Computed values

[BEEF-vdW on rev-vdW-DF2 geometries] clean tantalum (110) surface, ordered monolayer of the thiol C18H38S (R-SH → RS* + ½ H2, R = octadecyl), 4.35 molecules per nm², 1 per cell (remark: not checked against measurements): reaction energy per molecule (from the uncoated surface and the gas, negative if favourable) = -3.74 eV, work function of the uncoated surface = 5.01 eV
[optB88-vdW on rev-vdW-DF2 geometries] Si(111), with one OH on each top Si atom, ordered monolayer of the aminosilane C16H37NSi (O-H* + R-SiMe2(NMe2) → O-SiMe2R* + HNMe2, R = dodecyl), 3.13 molecules per nm², 2 per cell (remark: not checked against measurements; includes a rearrangement of the surface): reaction energy per molecule (from the uncoated surface and the gas, negative if favourable) = -1.78 eV
[optB88-vdW on rev-vdW-DF2 geometries] bare Rh(111), ordered monolayer of the phosphonic acid C18H39O3P (R-PO(OH)2 → RPO3H* + ½ H2, R = octadecyl), 4.6 molecules per nm², 2 per cell (remark: not checked against measurements): reaction energy per molecule (from the uncoated surface and the gas, negative if favourable) = -3.69 eV
[BEEF-vdW on rev-vdW-DF2 geometries] clean (10-10) facet of AlN, ordered monolayer of the carboxylic acid C8H8O2 (R-COOH → RCOO* + H*, R = benzyl, H* on a surface anion), 3.24 molecules per nm², 1 per cell (remark: not checked against measurements): reaction energy per molecule (from the uncoated surface and the gas, negative if favourable) = -4.68 eV
[BEEF-vdW on rev-vdW-DF2 geometries] clean (110) facet of RuAl, ordered monolayer of the thiol C6H6S (R-SH → RS* + ½ H2, R = phenyl), 3.99 molecules per nm², 2 per cell (remark: not checked against measurements; r2SCAN+rVV10's magnetism here may be an artefact; a ring has leant over, and binds through its carbons): reaction energy per molecule (from the uncoated surface and the gas, negative if favourable) = -1.64 eV
[optB88-vdW on rev-vdW-DF2 geometries] clean palladium (111) surface, ordered monolayer of the amine C10H6F17N (R-NH2 → RNH2*, R = 1H,1H,2H,2H-perfluorodecyl), 2.54 molecules per nm², 1 per cell (remark: not checked against measurements; r2SCAN+rVV10's magnetism here may be an artefact): reaction energy per molecule (from the uncoated surface and the gas, negative if favourable) = -2.23 eV
[rev-vdW-DF2] bare θ-TaN(0001), ending in Ta, ordered monolayer of the carboxylic acid C7H6O2 (R-COOH → RCOO* + ½ H2, R = phenyl), 4.48 molecules per nm², 2 per cell (remark: not checked against measurements; the uncoated surface has a lower, rebuilt form; a carboxylate has bent over, and binds through its carbon too; a packing with broken molecules is lower, so the layer may not last): reaction energy per molecule (from the uncoated surface and the gas, negative if favourable) = -3.42 eV, reaction energy per area (from the uncoated surface and the gas, negative if favourable) = -15.3 eV/nm²
[BEEF-vdW on rev-vdW-DF2 geometries] clean iridium (111) surface, ordered monolayer of the alkyne C20H38 (R-C≡CH → RCC* + ½ H2, R = octadecyl), 3.93 molecules per nm², 1 per cell (remark: not checked against measurements; a thicker slab probably binds a little more strongly): reaction energy per molecule (from the uncoated surface and the gas, negative if favourable) = -2.45 eV
[r2SCAN+rVV10 on rev-vdW-DF2 geometries] unpassivated (10-10) face of wurtzite ZnO, ordered monolayer of the carboxylic acid C12H24O3 (R-COOH → RCOO* + H*, R = 11-hydroxyundecyl, H* on a surface anion), 4.47 molecules per nm², 3 per cell (remark: not checked against measurements): reaction energy per molecule (from the uncoated surface and the gas, negative if favourable) = -3.08 eV
[optB88-vdW on rev-vdW-DF2 geometries] bare Ni(111), ordered monolayer of the amine C4H11N (R-NH2 → RNH2*, R = butyl), 3.85 molecules per nm², 1 per cell (remark: not checked against measurements): reaction energy per molecule (from the uncoated surface and the gas, negative if favourable) = -1.22 eV
[BEEF-vdW on rev-vdW-DF2 geometries] clean (001) surface of monoclinic ZrO₂, ordered monolayer of the sulfonic acid C12H26O3S (R-SO3H → RSO3* + H*, R = dodecyl, H* on a surface anion), 2.48 molecules per nm², 2 per cell (remark: not checked against measurements; the surface may rebuild to a lower form; includes a rearrangement of the surface): reaction energy per molecule (from the uncoated surface and the gas, negative if favourable) = -2.97 eV
[r2SCAN+rVV10 on rev-vdW-DF2 geometries] bare β-Mo₂N(001), ordered monolayer of the thiol C18H38S (R-SH → RS* + ½ H2, R = octadecyl), 3.69 molecules per nm², 2 per cell (remark: not checked against measurements; r2SCAN+rVV10's magnetism here may be an artefact; the uncoated surface has a lower, rebuilt form): reaction energy per molecule (from the uncoated surface and the gas, negative if favourable) = -3.77 eV
[r2SCAN+rVV10 on rev-vdW-DF2 geometries] clean tungsten (110) surface, ordered monolayer of the carboxylic acid C12H22O2 (R-COOH → RCOO* + ½ H2, R = undec-10-enyl), 4.72 molecules per nm², 1 per cell (remark: not checked against measurements; a carboxylate has bent over, and binds through its carbon too): reaction energy per molecule (from the uncoated surface and the gas, negative if favourable) = -3.20 eV
[r2SCAN+rVV10 on rev-vdW-DF2 geometries] clean (100) facet of MgO, ordered monolayer of the amine C12H27N (R-NH2 → RNH2*, R = dodecyl), 3.79 molecules per nm², 1 per cell (remark: not checked against measurements): reaction energy per molecule (from the uncoated surface and the gas, negative if favourable) = -1.67 eV
[r2SCAN+rVV10 on rev-vdW-DF2 geometries] clean (110) facet of NiAl, ordered monolayer of the alcohol C18H38O (R-OH → RO* + ½ H2, R = octadecyl), 3.46 molecules per nm², 2 per cell (remark: not checked against measurements): reaction energy per molecule (from the uncoated surface and the gas, negative if favourable) = -2.30 eV, work function of the uncoated surface = 4.86 eV
[optB88-vdW on rev-vdW-DF2 geometries] clean aluminum (111) surface, ordered monolayer of the phosphonic acid C6H7O3P (R-PO(OH)2 → RPO3* + H2, R = phenyl), 4.15 molecules per nm², 2 per cell (remark: not checked against measurements; a thicker slab binds a little more weakly): reaction energy per molecule (from the uncoated surface and the gas, negative if favourable) = -3.87 eV
[rev-vdW-DF2] clean silver (111) surface, ordered monolayer of the phosphonic acid C6H7O3P (R-PO(OH)2 → RPO3* + H2, R = phenyl), 3.47 molecules per nm², 1 per cell (remark: not checked against measurements): reaction energy per molecule (from the uncoated surface and the gas, negative if favourable) = -0.21 eV, reaction energy per area (from the uncoated surface and the gas, negative if favourable) = -0.7 eV/nm², work function of the uncoated surface = 4.76 eV
[rev-vdW-DF2] bare WC(0001), ending in W, ordered monolayer of the carboxylic acid C9H18O2 (R-COOH → RCOO* + ½ H2, R = octyl), 3.9 molecules per nm², 2 per cell (remark: not checked against measurements; a carboxylate has bent over, and binds through its carbon too): reaction energy per molecule (from the uncoated surface and the gas, negative if favourable) = -2.56 eV, reaction energy per area (from the uncoated surface and the gas, negative if favourable) = -10.0 eV/nm²
[r2SCAN+rVV10 on rev-vdW-DF2 geometries] β-Si₃N₄(0001) surface bearing 6.0 OH and 6.0 NH per square nanometer, ordered monolayer of the aminosilane C10H16F9NSi (O-H* + R-SiMe2(NMe2) → O-SiMe2R* + HNMe2, R = 1H,1H,2H,2H-perfluorohexyl), 2 molecules per nm², 1 per cell (remark: not checked against measurements; the uncoated surface has a lower, rebuilt form): reaction energy per molecule (from the uncoated surface and the gas, negative if favourable) = -1.23 eV
[optB88-vdW on rev-vdW-DF2 geometries] adsorbate-free α-Al₂O₃(1-102), ordered monolayer of the sulfonic acid C8H18O3S (R-SO3H → RSO3* + H*, R = octyl, H* on a surface anion), 2.74 molecules per nm², 2 per cell (remark: not checked against measurements): reaction energy per molecule (from the uncoated surface and the gas, negative if favourable) = -4.31 eV
[optB88-vdW on rev-vdW-DF2 geometries] clean (110) facet of RuO₂, ordered monolayer of the sulfonic acid C12H26O3S (R-SO3H → RSO3* + H*, R = dodecyl, H* on a surface anion), 2.55 molecules per nm², 1 per cell (remark: not checked against measurements; r2SCAN+rVV10's magnetism here may be an artefact; without spin, though the layer may be magnetic): reaction energy per molecule (from the uncoated surface and the gas, negative if favourable) = -4.49 eV
[optB88-vdW on rev-vdW-DF2 geometries] bare GaN(10-10), ordered monolayer of the thiol C6H6S (R-SH → RS* + H*, R = phenyl, H* on a surface anion), 2.43 molecules per nm², 2 per cell (remark: not checked against measurements): reaction energy per molecule (from the uncoated surface and the gas, negative if favourable) = -3.40 eV
[optB88-vdW on rev-vdW-DF2 geometries] bare CoSi2(111), ending in a Si-Co-Si trilayer, ordered monolayer of the carboxylic acid C5H10O2 (R-COOH → RCOO* + ½ H2, R = butyl), 3.28 molecules per nm², 2 per cell (remark: not checked against measurements): reaction energy per molecule (from the uncoated surface and the gas, negative if favourable) = -1.46 eV
[BEEF-vdW on rev-vdW-DF2 geometries] bare rutile SnO2(110), ordered monolayer of C6H6O (R-OH → RO* + H*, R = phenyl, H* on a surface anion), 4.66 molecules per nm², 2 per cell (remark: not checked against measurements; sensitive to the slab's thickness): reaction energy per molecule (from the uncoated surface and the gas, negative if favourable) = -1.19 eV
[rev-vdW-DF2] bare Pt(111), ordered monolayer of the sulfonic acid C18H38O3S (R-SO3H → RSO3* + ½ H2, R = octadecyl), 5 molecules per nm², 1 per cell (remark: not checked against measurements; includes a rearrangement of the surface): reaction energy per molecule (from the uncoated surface and the gas, negative if favourable) = -1.78 eV, reaction energy per area (from the uncoated surface and the gas, negative if favourable) = -8.9 eV/nm²
[optB88-vdW on rev-vdW-DF2 geometries] bare tetragonal SrTiO3(001), SrO-ended, ordered monolayer of the thiol C10H5F17S (R-SH → RS* + H*, R = 1H,1H,2H,2H-perfluorodecyl, H* on a surface anion), 2.2 molecules per nm², 2 per cell (remark: not checked against measurements): reaction energy per molecule (from the uncoated surface and the gas, negative if favourable) = -2.68 eV
[rev-vdW-DF2] bare β-Ga₂O₃(010), ordered monolayer of the amine C4H11N (R-NH2 → RNH2*, R = butyl), 2.91 molecules per nm², 2 per cell (remark: not checked against measurements; the uncoated surface has a lower, rebuilt form; includes a rearrangement of the surface): reaction energy per molecule (from the uncoated surface and the gas, negative if favourable) = -2.03 eV, reaction energy per area (from the uncoated surface and the gas, negative if favourable) = -5.9 eV/nm²
[r2SCAN+rVV10 on rev-vdW-DF2 geometries] clean gold (111) surface, ordered monolayer of the carboxylic acid C8H8O2 (R-COOH → RCOO* + ½ H2, R = benzyl), 3.43 molecules per nm², 1 per cell (remark: not checked against measurements; without the herringbone reconstruction): reaction energy per molecule (from the uncoated surface and the gas, negative if favourable) = -0.36 eV, work function of the uncoated surface = 5.26 eV
[r2SCAN+rVV10 on rev-vdW-DF2 geometries] clean (100) facet of ZrN, ordered monolayer of the thiol C10H5F17S (R-SH → RS* + ½ H2, R = 1H,1H,2H,2H-perfluorodecyl), 3.18 molecules per nm², 2 per cell (remark: not checked against measurements): reaction energy per molecule (from the uncoated surface and the gas, negative if favourable) = -2.82 eV, work function of the uncoated surface = 2.30 eV
[optB88-vdW on rev-vdW-DF2 geometries] clean (101) facet of anatase-phase TiO₂, ordered monolayer of the phosphonic acid C12H24F3O3P (R-PO(OH)2 → RPO3H* + H*, R = 12,12,12-trifluorododecyl, H* on a surface anion), 3.45 molecules per nm², 2 per cell (remark: not checked against measurements): reaction energy per molecule (from the uncoated surface and the gas, negative if favourable) = -3.67 eV
[BEEF-vdW on rev-vdW-DF2 geometries] clean copper (110) surface, ordered monolayer of the thiol C6H6S (R-SH → RS* + ½ H2, R = phenyl), 4.46 molecules per nm², 2 per cell (remark: not checked against measurements; without the metal adatoms that real thiolates bind; a thicker slab binds a little more weakly): reaction energy per molecule (from the uncoated surface and the gas, negative if favourable) = -1.28 eV
[BEEF-vdW on rev-vdW-DF2 geometries] bare Mo(110), ordered monolayer of the phosphonic acid C7H9O3P (R-PO(OH)2 → RPO3H* + ½ H2, R = benzyl), 3.58 molecules per nm², 1 per cell (remark: not checked against measurements): reaction energy per molecule (from the uncoated surface and the gas, negative if favourable) = -2.40 eV, work function of the uncoated surface = 4.79 eV